DFT results

Task: estimate the HSE06 ΔSCF on r2SCAN geometries result for the (In_Sn–Sb_Sn) defect complex in rutile SnO2 (charge 0, atom: Sb with 6 O at 1.96 to 2.01 Å, part of the defect) (remark: such values missed their lab check, which had only other elements).
Answer: core-level Sb 3d binding-energy shift (relative to Sb on Sn's site at charge +1) -0.51 eV